Calculated properties

We ran DFT-r2SCAN on Sr2Cu5Ge3 (Ibam) and found that its ε2^inter(0.5 eV) is 101, its ε2^inter(0.75 eV) is 55, its ε2^inter(1 eV) is 37, its ε2^inter(1.25 eV) is 24, its ε2^inter(1.5 eV) is 19 and its ε2^inter(2 eV) is 12.
When Ti4Ir5In (P4/mmm) is calculated with DFT-r2SCAN, the Bader volume averaged over Ti sites is 8.9 Å3, the Bader volume averaged over Ir sites is 20.8 Å3 and the Bader volume averaged over In sites is 14.3 Å3.
When C11H11N3O3 (P21) is calculated with r2SCAN+rVV10, the ΔE_hull is 308 meV/atom, the E_coh is 4.91 eV/atom and the D_calc is 1.54 g/cm^3.
When Ti4Pt5Zn (P4/mmm) is calculated with DFT-r2SCAN, the Bader volume averaged over Ti sites is 9.7 Å3, the Bader volume averaged over Pt sites is 20.4 Å3 and the Bader volume averaged over Zn sites is 10.6 Å3.
We ran DFT-r2SCAN on K2Pt(NO2)3Cl3 (P21/m) and found that its band-gap shift per unit pressure is 9.1 meV/GPa, its calculated V(dE_g/dV) is -0.17 eV, its calculated direct-gap volume deformation potential aV is -0.17 eV and its hydrostatic bulk modulus is 18.3 GPa.
We ran DFT-HSE06 on KRuCl6 (R-3) and found that its calculated minimum direct band gap is 1.84 eV.
We ran DFT-r2SCAN on Pt9Al2Sn (P4/mmm) and found that its partial DOS of Pt 5d states at EF per eV and Pt atom is 0.66, its partial DOS of Al 3p states at EF per eV and Al atom is 0.036, its partial DOS of Sn 5s states at EF per eV and Sn atom is 0.009 and its partial DOS of Sn 5p states at EF per eV and Sn atom is 0.039.
When Ta2V3B2 (C2/m) is calculated with DFT-r2SCAN, the small-sphere absorption in water over the 400–700 nm range is 11 μm²/μm³ and the small-sphere absorption in water over the 700–1350 nm range is 4.8 μm²/μm³.